Computed values

zinc-blende Ge0.5Si0.5, interstitial iron atom (Fe_i), 1×10²⁰ neutral defects per cm³, each with 2 unpaired electrons, host modeled as ordered / PBEsol (partly with r2SCAN force constants) + T-matrix and Boltzmann transport (remark: the same calculation in r2SCAN missed its lab check; leaves out scattering by the defect's spin or reorientation; from a small supercell, whose images affect the defect strongly; the real, disordered material conducts heat much less well) / drop in κ_lat at room temperature 41 % / increase in thermal resistivity at room temperature 6.3 m K/kW
(100)-cut slab of B1-MgO (Fm-3m) with 8 cationic layers and vacuum on both sides, 2 adsorbed HF per face in a 2×2 cell (35 Å²) / r2SCAN on r2SCAN+rVV10 geometries (remark: not checked against measurements) / specific surface energy (mean of both faces, relative to the crystal and free HF at 0 K) -0.1 J/m2 / energy relative to the bulk rock salt (Fm-3m) phase and free HF at 0 K -18.5 meV per cation / adsorption energy per HF relative to the bare film (negative if favorable) -1.348 eV
the reaction HCOOH* → HCOO* + H* on Mo(110) precovered with 1.7 PhEt per nm², 1.75 nm² cell, PhEt: ethylbenzene / rev-vdW-DF2 (remark: this method missed its lab check on clean surfaces' barriers; the search may have missed a lower arrangement of the layer) / reaction barrier measured from the adsorbed reactant 0.56 eV / reverse reaction barrier with respect to separately adsorbed products 1.79 eV
amorphous indium gallium zinc oxide with an atomic ratio of In:Ga:Zn = 1:3:2, Ga atom (bonded to 4 O; 3.72 Å from the defect) at an O vacancy holding two H (charge 0; as two H on metals; the missing O was bonded to 2 In, 1 Ga and 1 Zn; nearest metals In at 1.6 Å, Ga at 1.8 Å, Zn at 2.7 Å, In at 3.3 Å and Ga at 3.8 Å) / LAK on r2SCAN geometries (remark: such values missed their lab check; a learned potential made the glass; the structure isn't a minimum in HSE06; includes a lasting rearrangement of the glass) / ⁷¹Ga NMR quadrupolar coupling parameter C_Q -18.8 MHz
reaction of Si(OH)3-OPO(OH)2 (phosphosilicate glass model cluster) with liquid water to break the Si–O bond, in neat water with 3 additional explicit waters, associative route / LC-ωPBE-D3(BJ)/SMD//B3LYP-D4 (remark: this method missed its lab check) / largest free energy barrier at 25 °C measured from the reactants or any preceding minimum 44.4 kJ mol⁻¹ / log₁₀(k_TST/s⁻¹) per bond (pure H₂O, 25 °C) 5.0
non-crystalline In2O3, O atom (bonded to 4 In; 3.27 Å from the defect) at an O vacancy holding one H (charge +1; as H on metal; the missing O was bonded to 3 In; nearest metals In at 1.9 Å, In at 2.0 Å, In at 2.9 Å, In at 3.6 Å and In at 3.7 Å) / LAK on r2SCAN geometries (remark: such values missed their lab check; a learned potential made the glass; the sign means little, as η is near 1) / electric quadrupole coupling constant C_Q of the O-17 nucleus -1.79 MHz
isolated neutral S–Ar diatomic system, lowest-energy state found, zero impact parameter, as a function of c.m. collision energy / scalar-relativistic CCSD(T) (remark: not checked against measurements) / minimum internuclear distance at a collision energy of 1 eV 2.339 Å / minimum internuclear distance at a collision energy of 3 eV 1.782 Å / minimum internuclear distance at a collision energy of 10 eV 1.471 Å / minimum internuclear distance at a collision energy of 30 eV 1.223 Å / minimum internuclear distance at a collision energy of 100 eV 0.957 Å / minimum internuclear distance at a collision energy of 300 eV 0.685 Å
gas-phase dissociative ionization e⁻ + SiEt3 → SiEt2⁺ + C2H5 + 2 e⁻ / CCSD(T)//ωB97X-D3(BJ) (remark: not checked against measurements) / thermochemical threshold E_th(0 K) 10.14 eV
low-density non-crystalline InGaZnO4 (mass density 5.24 g/cm³), Ga atom (bonded to 4 O at 1.85 to 1.93 Å), quenched, defect-free, sample ID 2 / LAK on r2SCAN geometries (remark: such values missed their lab check; a learned potential made the glass) / ⁷¹Ga NMR quadrupolar coupling parameter C_Q -18.4 MHz
a-Si3N4 with 4.3 NH2/nm² and 4.3 NH/nm², reaction N-H* + MoO2(acac)2 → N-MoO2(acac)* + Hacac (MoO2(acac)2 = bis(acetylacetonato)dioxomolybdenum) at a full inhibitor layer of acetylacetone (enol) (bound by Hacac + NH2* → C5H7O2* + NH3; 3.4 per nm²), lateral cell area 1.16 nm², under 10 Pa of gas / transition-state theory on rev-vdW-DF2//r2SCAN+rVV10 (remark: not checked against measurements; crowded by its periodic images; from a constrained structure, not a true saddle; its edge-sharing tetrahedra may be unusually reactive; one patch of a glass that a learned potential made; the slab has a lower form; with estimated vibrations) / Arrhenius activation energy of the reaction from the adsorbed state at 250 °C 4.67 eV / log10(k/s⁻¹) from the adsorbed state at 250 °C -33.3
adsorbate-free Al(111), In atom (in C2H6In; bonded to 2 C, and to 2 Al of the surface) of reacted InMe3 (split into C2H6In (on Al) and CH3 (on Al)), adsorbed at a surface density of 0.91 × 10¹⁴ per cm² / RPBE ΔSCF on r2SCAN+rVV10 geometries (remark: its lab check passed, but had no case like this; its calibration, in a metal, may not carry over; other products may be lower) / E_B(In 3d5/2) (E_F = 0, calibrated to one experimental line) 443.81 eV
α-Al2O3 (0001) (hydroxylated, bridging OH: 15.3 nm⁻²), F atom (bonded to P) of intact adsorbed PF5, adsorbed at a surface density of 0.73 × 10¹⁴ per cm² / r2SCAN on r2SCAN+rVV10 geometries (remark: at best metastable, as a reacted form is lower; a bond of the surface opens) / ground-state partial charge on F from Bader analysis -0.79 e / Bader charge of F with the core hole (hole charge included) 0.01 e / extra electrons in the adsorbate's Bader volumes with the core hole relative to the ground state (overestimate of charge transfer) 0.11
HfF4 in the amorphous phase, top Hf atom (originally bonded to 6 F) carrying 4 acac (the surface has 4 F fewer), in-plane supercell area: 1.39 nm2 / r2SCAN+rVV10 (remark: a state may be metastable; crowded by its periodic images; includes a rearrangement of the surface; one site of one small amorphous model) / QTAIM charge of the Hf atom 2.80 e / total net charge on the ligands (Bader) -2.49 e / displacement of the Hf atom toward the vacuum 2.57 Å / shortest bond distance from the Hf atom to the surface 2.12 Å / remaining back-bond count of the Hf atom to the surface 1
gaseous NbBr3, name: niobium tribromide / ωB97X-D3(BJ) / shortest Nb–Br bond length (central atom to ligand) 2.405 Å / max. central atom-ligand distance d(Nb-Br) 2.423 Å / smallest Br–Nb–Br bond angle 111 degrees / maximum Br-Nb-Br angle 124 degrees
surface reaction CCHCHCCCHCC_ads → CCHCHCCCHC_ads + C_ads over Ir(211) / harmonic transition-state theory on rev-vdW-DF2 (remark: this method missed its lab check on barriers) / decadic logarithm of the forward rate coefficient in s⁻¹ at 200 °C -0.7 / decadic logarithm of the forward rate coefficient in s⁻¹ at 300 °C 1.8 / decadic logarithm of the forward rate coefficient in s⁻¹ at 400 °C 3.6 / log10(k_rev/s⁻¹) at 300 °C, per site at unit coverages 1.0
gas-phase dissociative electron attachment e⁻ + AlH(nPr) → AlH + nPr⁻ / r2SCAN-D4//ωB97X-D3(BJ) (remark: not checked against measurements) / thermochemical threshold E_th(0 K) 2.08 eV
4H-SiC (P63mc) doped with gallium to 3.0×10²¹ cm⁻³ (6.25% of the silicon sites), dopants: neutral and periodic, site: hexagonal, neighbors: 4 C, lattice: undoped r2SCAN, site symmetry: 3m, SOC: off / HSE06 on r2SCAN geometries (remark: not checked against measurements; another form is close in energy, and other methods may prefer it; its carriers are neither clearly free nor bound) / total spin moment per impurity 0.82 μB / Ga local moment 0.07 μB / magnetic moment on the ligands of Ga 0.40 μB
gas-phase ion-pair formation e⁻ + GaCl2(SMe) → GaCl(SMe)⁺ + Cl⁻ + e⁻ / CCSD(T)//ωB97X-D3(BJ) (remark: not checked against measurements) / thermochemical threshold E_th(0 K) 8.12 eV
Se-doped GaN (P63mc, 6.25% of N sites substituted, 2.7×10²¹ cm⁻³), periodic dopants in the neutral charge state, lattice vectors of the r2SCAN-relaxed undoped host, spin-orbit effects omitted / HSE06 on r2SCAN geometries (remark: not checked against measurements; its carriers are neither clearly free nor bound) / doping shift ΔE_v of the lowest-energy component of the split VB edge -0.367 eV / spectral weight of the lowest VBM-derived level 40 % / doping-induced shift of the second-lowest VBM-derived level 0.319 eV / SW of the 2nd-lowest VBM sublevel 54 %
AlNiHf (P-62m), r2SCAN-optimized geometry / r2SCAN + Boltzmann transport with a constant relaxation time (remark: this method missed its lab check on Hall coefficients for a constant mean free path; so anisotropic that a polycrystal's value can lie far from the mean) / weak-field ordinary Hall coefficient at 295 K with the magnetic field along the a axis 0.534 ×10⁻¹⁰ m³/C / low-field ordinary R_H (295 K, H ∥ c) 69.7 ×10⁻¹⁰ m³/C / ordinary Hall coefficient R_0 in the weak-field limit at 295 K, averaged over directions (negative for electron-like carriers) 23.6 ×10⁻¹⁰ m³/C
rutile MgF2, phosphorus-on-fluorine substitution (P_F) / HSE06 hybrid DFT / shortest P–Mg bond length, q = -2 2.30 Å / off-centre displacement of the P atom at charge -2 1.13 Å
alpha-Ga2O3 (R-3c), F on O's site, charge +1, no free-carrier scattering, 1e20 defects/cm³, averaged over directions / r2SCAN + T-matrix and Boltzmann transport (remark: this method missed its lab check on dopants that give free carriers; the defect's scattering is probably a little low) / 300 K lattice thermal conductivity with phonon MFPs boundary-limited to 20 nm 5.80 W m⁻¹ K⁻¹ / 300 K lattice thermal conductivity with phonon MFPs boundary-limited to 100 nm 9.00 W m⁻¹ K⁻¹ / 300 K lattice thermal conductivity with phonon MFPs boundary-limited to 1000 nm 13.3 W m⁻¹ K⁻¹
amorphous In-Ga oxide (In:Ga = 1:2), O atom (bonded to 3 Ga; 3.77 Å from the defect) at interstitial H (charge -1; as H on metal; nearest metals In at 1.9 Å, In at 1.9 Å, Ga at 2.7 Å, Ga at 2.8 Å and Ga at 3.3 Å) / r2SCAN meta-GGA (remark: not checked against measurements; a learned potential made the glass; usually not the lowest form at this charge; without the cell's charged background, about 0.2 eV higher per unit of positive charge; with the core hole its sign may differ) / initial-state O 1s core-level binding energy shift relative to the O average in the defect-free film 0.71 eV / O 1s BE shift (initial state only, same atom, defective minus pristine) 0.14 eV
amorphous SiO2 with a surface OH density of 4.1 nm⁻², band of the N-C stretch of CH3 bonded to N (mixed with the N-C stretch of CH2 bonded to C and N; skeletal bend at Hf bonded to three N and O; the 2nd highest in wavenumber of 3 such; one mode per cell) at the reacting site after the step O-H* + Hf(NEtMe)4 → O-Hf(NEtMe)3* + HNEtMe, slab model with a cell area of 1.5 nm² / rev-vdW-DF2 (remark: not checked against measurements; one small patch, and a learned potential made the glass; the product may have lower forms) / out-of-plane IR intensity per cell 0.8 km/mol
the reaction TiCl2* + H* → TiCl* + HCl* on Si-terminated C54-TiSi2(111) / optB88-vdW//rev-vdW-DF2 (remark: this method puts whole depositions too far uphill) / ΔE of reaction with adsorbates at infinite separation 1.23 eV
TiN(111)/Hf0.5Zr0.5O2 (orthorhombic)/TiN(111) + 5.6 O/nm², N atom (bonded to 6 Ti at 2.06 to 2.16 Å; 1.0 Å into the electrode from the electrode's outer plane that the polarization points towards) in a stack / r2SCAN ΔSCF (remark: atoms' shifts narrowly missed their lab check; one small model of the interface; the oxide has a head-to-head domain wall) / E_B(N 1s) relative to E_F, calibrated to one measured peak 397.64 eV / N 1s CLS vs. mean BE inside the electrode 0.67 eV
oxygen vacancy near the a-HfO2/a-InGaZn4O7 interface, 0.6 Å into the amorphous InGaZn4O7 from interface 1, total charge 0, reaction: the O vacancy + H2 → 2 H on its cations / HISS (remark: one path at one site in one model; the H2 is bound to the site; the products have a lower arrangement; not checked against measurements) / activation energy of the reverse reaction 1.52 eV
the gas-phase reaction Ti(NMe2)3(dmp) → Ti(NMe2)3 + dmp, dmp: 3-dimethylaminopropyl / r2SCAN-D4//PBE0-D3(BJ) (remark: not checked against measurements) / bond dissociation enthalpy (BDE) at 298 K 265.6 kJ mol⁻¹
c-Si, interstitial boron atom (B_i), total spin moment of 1 μB in the 0 charge state and 0 μB in the -1 charge state / DD-r2SCAN (remark: one charge is never the lowest (negative U); such barriers missed their lab check, and real ones can be far lower) / classical electron-capture energy barrier from the crossing of the configuration-coordinate curves, initial charge 0 0.02 eV / electron capture barrier from Marcus theory (initial charge state 0) 0.01 eV / non-radiative hole-capture barrier by Marcus theory, starting from charge state -1 0.35 eV
hydroxylated monoclinic HfO2(-111), with 2.3 terminal OH and 2.3 bridging OH per nm², Cl atom (bonded to Hf of the surface) of reacted HCl (split into Cl (on Hf) and H (on O)), coverage 0.76 per nm² / r2SCAN ΔSCF on r2SCAN+rVV10 geometries (remark: not checked against measurements; other products may be lower) / E_B(Cl 2p3/2) − E_B(Cl 2p3/2, Cl bonded to H in HCl gas) -4.53 eV / initial-state term of ΔE_B(Cl 2p3/2) relative to Cl attached to H in HCl gas -1.95 eV / core-hole screening part of the Cl 2p3/2 CLS relative to Cl bonded to H in an isolated HCl molecule -2.58 eV
KAu4Sn2 (I-4c2), r2SCAN structure / r2SCAN + Boltzmann transport with a constant mean free path (remark: this method missed its lab check; the bands' parts of the mean Hall coefficient nearly cancel, so unequal scattering could change even its sign) / weak-field ordinary Hall coefficient at 295 K with the magnetic field along the a axis -3.48 ×10⁻¹⁰ m³/C / low-field ordinary R_H (295 K, H ∥ c) 9.83 ×10⁻¹⁰ m³/C / ordinary Hall coefficient R_0 in the weak-field limit at 295 K, averaged over directions (negative for electron-like carriers) 0.955 ×10⁻¹⁰ m³/C
amorphous InZnO_x (In/Zn = 1/2), In atom (bonded to 6 O at 2.14 to 2.27 Å) (the higher in coupling of 2 such), quenched, defect-free, sample ID 2 / LAK on r2SCAN geometries (remark: such values missed their lab check, which had only other elements; a learned potential made the glass) / ¹¹⁵In NQCC (C_Q) 105 MHz